Computed values

Within a mean-field microkinetic model on RPBE//rev-vdW-DF2 (worse than guessing on published processes), the Ru(acac)2(CO)2/B2H6 thermal ALD process for Ru on Ru(0001) (doses: 10 Pa for 2 s then 100 Pa for 10 s, with 5 s purges, acac: acetylacetonate) (remark: this model missed its lab check; the model has no sink for the precursor's carbon, so any that stays limits growth; no growth of Ru, with solid B favoured; that may be false, as this functional puts deposition too far uphill) is found to have a net growth per cycle (GPC) of Ru at 100 °C of 0.00 atoms/nm², a net growth per cycle (GPC) of Ru at 200 °C of 0.00 atoms/nm², a net growth per cycle (GPC) of Ru at 300 °C of 0.00 atoms/nm² and a net growth per cycle (GPC) of Ru at 400 °C of 0.00 atoms/nm².